Formula, Space group, Theory, Remark, "E_mix (ref. Rb₂GeI₄ and K₂GeI₄, both I4/mmm) [meV atom⁻¹]"
ordered K₀.₅Rb₁.₅GeI₄, "Amm2, No. 38", PET-MAD-S 1.6+D3(BJ) (machine-learned potential), doubtful: the cell and its end members may not have kept one structure, 0.679